Crystal; Space group; Case; observed; Method; Remark; Result
wurtz-kesterite Cu2ZnSiS4; -; Ag(Zn) defect, 1 in 4; -; r2SCAN; -; "lattice constant a 6.153 Å; lattice constant b 6.408 Å; lattice constant c 9.601 Å; mean distance from the doped site to its 4 nearest neighbours 2.479 Å; change in volume per atom 1.178 %"
BaPd2Bi3; R-3m; V(Pd)⁰ defect (next to 6 Bi), 24-atom cell; -; r2SCAN; -; density of states within about 0.4 eV of the Fermi level 0.365 states/eV per atom
Rb5Cl4I; C2/m; (100) surface, 13.6 Å film; -; HSE06; -; "mean distance to the nearest neighbour 3.255 Å; distance between the film's outermost nuclei 12.66 Å; shortest distance between two atoms 3.087 Å"
NbSn2S4Se2; C2/m; sheet, 1 layer; -; HISS; -; calculated band gap 0.0 eV
AgCu2GaTe4; Amm2; -; -; HISS; -; volume 27 Å³/atom
KAg2; P63/mmc; Hf substituting for K, 1 in 12; -; PBEsol; doubtful; substitution energy 1.6 eV
TiNi2Pd; P4/mmm; -; -; r2SCAN; doubtful: the average over energy may be far from the value at the Fermi level itself, and can even change the other way; density of states within about 0.4 eV of the Fermi level 0.747 states/eV per atom
ThSi2-type YSi2; I41/amd; Sb(Si) defect, 1 in 36; -; PBEsol; -; density of states within about 0.4 eV of the Fermi level 0.406 states/eV per atom
ZrO2 (010); C2/m; 16.3 Å film; bulk ZrO2 (phase not stated): band gap = 5.8 eV (indirect); HISS+SOC; -; calculated band gap 6.2 eV
Ti2Pd2InSb; Fdd2; Ge(In) defect, 1 in 4; -; HSE06; -; calculated gap between filled and empty levels 0.000 eV
B2 VRu; -; Cr(V) defect, 6.25% Cr; -; PBEsol+DMFT; -; "largest lasting moment of a d shell in the paramagnet 3.195 μB; largest instantaneous moment of a d shell 3.515 μB"
Li8Be4SnGe3; P-43m; -; -; MACE-MPA-0 (machine-learned potential); -; volume 13 Å³/atom
NiZnAs (001); P4/nmm; 11.0 Å film; -; HSE06; -; work function 4.3 eV
MgZn3Se3Te; P3m1; neutral Te-on-Se antisite (next to 1 Mg and 3 Zn), 32-atom cell; -; PBEsol; -; "calculated widest gap near the Fermi level 0.676 eV; calculated gap between filled and empty levels 0.676 eV"
Fe3Pd5 (110); P4/mmm; 7.6 Å film; -; HSEsol; -; calculated band gap 0.0 eV
Ga2AlSb3; Pmm2; Al(Ga)⁰ defect (site 2 of 3), 24-atom cell; -; LDA; -; "calculated widest gap near the Fermi level 0.357 eV; calculated gap between filled and empty levels 0.357 eV"
Fe2PtAu; -; (110) slab, about 8 Å thick; -; r2SCAN; -; work function 4.9 eV
MgIrGe; P4/nmm; Cu(Ir) defect, 1 in 8; -; optPBE-vdW; doubtful: it includes the strain energy of another functional's geometry; substitution energy 1.2 eV
InZnVF6; P312; (11-20) surface, 10.7 Å film; -; PBEsol+U; doubtful: it includes the strain energy of another functional's geometry; surface energy 0.3 J/m2
Sr2CaPd3Sb4; C222; -; -; r2SCAN-L; -; density of states within about 0.4 eV of the Fermi level 0.434 states/eV per atom
ZrMo2N3; P63/mcm; -; -; LDA; -; density of states within about 0.4 eV of the Fermi level 0.461 states/eV per atom
Zr2Sn2S7Se; Pm; isolated sheet, 2 layers; -; r2SCAN+rVV10; doubtful; ionization energy 6.8 eV
ZnO; -; P(Zn) defect, 1 in 24; -; PBEsol; -; substitution energy 2.0 eV
Zn5S3Se2 (100); Imm2; 7.7 Å film; -; N12; -; electron affinity 3.3 eV
Mg2Rh; Cmcm; -; -; PET-OMAD-S (machine-learned potential); -; energy of formation -0.3 eV/atom
La2LuScO6; P-6m2; -; -; r2SCAN; doubtful; hole mass (harmonic mean over directions) 2.192 m_e
GaB5P6; P3m1; -; -; MACE-MPA-0 (machine-learned potential); -; bulk modulus 132 GPa
TiTaMn4; F-43m; Cr(Mn) defect, 1 in 16; -; MS0; doubtful: the cells may be in different spin or electronic states, so their differences needn't come from the stated change; "density of states within about 0.4 eV of the Fermi level 0.822 states/eV per atom; spin polarisation near the Fermi level -8.97 %; net spin moment of the cell 15.79 μB; largest spin moment on one atom 2.338 μB"
SrNiCu2 (11-20); R3m; 10.3 Å film; -; rVV10; -; density of states within about 0.2 eV of the Fermi level 0.540 states/eV per atom
LaBiO3; Pnma; -; -; PBEsol; -; mean electron mass 0.93 m_e
Ta2W2Se7Te; Pm; Nb(Ta) defect (next to 6 Se), 25% Nb; -; r2SCAN; -; density of states within about 0.4 eV of the Fermi level 0.424 states/eV per atom
BaPbCl4; P4/mmm; -; -; PBEsol; -; "calculated widest gap near the Fermi level 3.113 eV; calculated gap between filled and empty levels 3.113 eV"